Simulation summary

BaSr2Ti3O9 (P-3m1), under biaxial strain of -0.5% in the (0001) plane by r2SCAN meta-GGA -> strain-induced change in total energy 0.901 meV/atom, average of the two in-plane principal stresses (tension taken as positive) -2.029 GPa